compound, space group, system, theory, calculated E_g [eV]
MgZrRh, P4/nmm, "(100) surface, 9.7 Å film", HSE12s, 0.0
RaAs2O6, P-31m, "(11-20) surface, 9.9 Å film", HISS+SOC, 5.8
SnSi3, Pmmn, "(100) surface, 10.1 Å film, hydrogen-capped", DFT-HSE06, 1.7
ordered Ga0.6Al0.4P0.8Sb0.2, Imm2, "(010) surface, 7.9 Å film", sX-LDA, 0.9
LaCo, P2_1/m, -, DFT-HSE06, 0.0
ordered Mg0.8Hg0.2Se0.2Te0.8, I-4, -, DFT (LDA), 1.5
La3Pd6Zn2Al, P-3m1, "(10-10) surface, 9.8 Å film", HSEsol, 0.0
BeZnS2, Pmn2_1, "(110) surface, 9.7 Å film", DFT-HSE06, 3.0
Pb3CdS4, Imm2, "(100) surface, 4.1 Å film", HSE12+SOC, 2.9
Au6Ag5In, Immm, "(001) surface, 6.1 Å film", HSEsol, 0.0
HfZr5AlSb2, Amm2, -, HSE12, 0.0
Fe2Pt5Ni3, P4/mmm, "(101) surface, 10.6 Å film", DFT-HSE06, 0.0